Simulation summary

When the Sn_Si defect in quartz (SiO2) [#154] (charge -1, spin 1/2, about C1 symmetry, nucleus: Si with 4 O at 1.57 to 1.63 Å, 3.37 Å from the atom with the most spin) is calculated with PBEsol on HSE06 geometries (remark: a lower, rearranged state exists; the isotropic part lacks core polarization), the ²⁹Si a_iso is -19.7 MHz and the ²⁹Si anisotropic hyperfine parameter b (with A∥ = a + 2b) is -0.90 MHz. We ran rev-vdW-DF2 on the reaction Ir(acac)3* + H* → Ir(acac)2* + Hacac* on Ir(211) (Hacac: acetylacetone (enol), acac: acetylacetonate) (remark: this method missed its lab check; the path may rise further; only an estimate, as no saddle converged) and found that its E_TS − E_IS, with the reactants adsorbed separately as the initial state is 2.12 eV.